First-principles data

| formula | case | method | remark | result |
|---|---|---|---|---|
| reaction RuO(hfac)* → Ru(hfac)* + O* on Ru(0001) | hfac: hexafluoroacetylacetonate | optB88-vdW//rev-vdW-DF2 | the same calculation in rev-vdW-DF2 missed its lab check | activation barrier relative to the adsorbed reactant 0.47 eV |
| surface reaction HCOOH_ads → CHOH_ads + O_ads on single-crystal Mo(110) | - | optB88-vdW//rev-vdW-DF2 | the same calculation in rev-vdW-DF2 missed its lab check | activation barrier relative to the adsorbed reactant 0.36 eV; TS energy vs. gas-phase reactant -1.36 eV |